DFT results

When an O vacancy with added H near the interface of Al-doped HfO2/SiO2 on Si(001) (0.5 Å into the amorphous SiO2 from interface 2, the first interface of SiO2 with HfO2) is calculated with DFT-r2SCAN (remark: one site in one model; includes a wider rearrangement of the stack; not checked against measurements), the dissociation energy for release of a free H atom, defect charge q = +1 in both initial and final states is 4.94 eV, the hydrogen binding energy referenced to the free atom for a Fermi level at the silicon valence band edge (positive when bound) is 2.74 eV and the H binding energy with respect to the isolated atom, Fermi energy at the centre of the Si band gap (positive if binding is favourable) is 2.36 eV.